compound  space group  theory  result
La2YMgCo  P4/mmm  r²SCAN  average QTAIM atomic volume of La 29.7 Å3; average QTAIM atomic volume of Y 24.5 Å3; average QTAIM atomic volume of Mg 42.1 Å3; average QTAIM atomic volume of Co 24.8 Å3
monoclinic Y3ScP4 (yttrium scandium phosphide)  P2/c, monoclinic  r²SCAN  average QTAIM atomic volume of Y 14.8 Å3; average QTAIM atomic volume of Sc 11.2 Å3; average QTAIM atomic volume of P 30.0 Å3
monoclinic intermetallic Y3Ag2In4  C2/m, monoclinic  r²SCAN  average QTAIM atomic volume of Y 17.8 Å3; average QTAIM atomic volume of Ag 26.2 Å3; average QTAIM atomic volume of In 28.0 Å3
Rb2NaNp3S8  Pc  r²SCAN+rVV10  average QTAIM atomic volume of Rb 28.9 Å3; average QTAIM atomic volume of Na 8.9 Å3; average QTAIM atomic volume of Np 19.0 Å3; average QTAIM atomic volume of S 33.9 Å3
orthorhombic ZrOF2  Pca21, orthorhombic  r²SCAN+rVV10  average QTAIM atomic volume of Zr 9.9 Å3; average QTAIM atomic volume of O 12.0 Å3; average QTAIM atomic volume of F 13.6 Å3
tetragonal MgZr2Ir5B2 (magnesium zirconium iridium boride)  P4/mbm, tetragonal  r²SCAN  average QTAIM atomic volume of Mg 4.8 Å3; average QTAIM atomic volume of Zr 12.0 Å3; average QTAIM atomic volume of Ir 19.4 Å3; average QTAIM atomic volume of B 6.6 Å3
SrCaZn2F8  I-4  r²SCAN  average QTAIM atomic volume of Sr 15.6 Å3; average QTAIM atomic volume of Ca 11.4 Å3; average QTAIM atomic volume of Zn 10.0 Å3; average QTAIM atomic volume of F 14.4 Å3
orthorhombic intermetallic Ti4Pd3Pt  Pmmm, orthorhombic  r²SCAN  average QTAIM atomic volume of Ti 10.4 Å3; average QTAIM atomic volume of Pd 20.5 Å3; average QTAIM atomic volume of Pt 22.7 Å3